DFT results

As₇Cr₁₂Ho₂ in Pm, #6 by PBE -> formation energy from the elements -0.26 eV/atom
CMoN₃Nb₃ in Pmm2, #25 by PET-OMat-S (machine-learned potential) -> formation energy from the elements -0.67 eV/atom
ordered Cd₀.₂Hg₀.₈S in I4̄m2, #119 by rev-vdW-DF2 -> formation energy from the elements -0.32 eV/atom
In4PAs2Sb in Cm by r2SCAN -> formation energy from the elements -0.32 eV/atom
Al₂As₃In₂Sb in Pm, #6 by PET-OMat-S (machine-learned potential) -> formation energy from the elements -0.27 eV/atom
CuO₄Sn₃ in P4mm, #99 by rev-vdW-DF2 -> formation energy from the elements -1.21 eV/atom
O₃SnZr in P4mm, #99 by RPBE -> formation energy from the elements -2.29 eV/atom
BiCd₃P in Cmme, #67 by PBE -> formation energy from the elements 0.11 eV/atom
Au6BSi2 in P-62m by PBEsol -> formation energy from the elements 0.23 eV/atom
O₆Si₂Ti in C222, #21, P2-ordered, unlike-pair fraction 33% by LDA -> formation energy from the elements -3.15 eV/atom
Zr2NbHfSi4 in Pm by r2SCAN -> formation energy from the elements -0.85 eV/atom
F₆LaSc in P3̄m1, #164 by SevenNet-l3i5+D3(BJ) (machine-learned potential) -> formation energy from the elements -3.99 eV/atom
Cs2O6BrCl in Cm by PBE -> formation energy from the elements -0.80 eV/atom
ordered ZrS₁.₈Se₀.₂ in P3m1, #156 by MACE-MPA-0+D3(BJ) (machine-learned potential) -> formation energy from the elements -1.61 eV/atom
MoS₃TaTe in P3m1, #156 by SevenNet-l3i5 (machine-learned potential) (remark: doubtful: it includes the strain energy of another functional's geometry) -> formation energy from the elements -0.68 eV/atom
Cu2GaAlO4 in P-3m1 by r2SCAN (remark: doubtful: it includes the strain energy of another functional's geometry) -> formation energy from the elements -1.93 eV/atom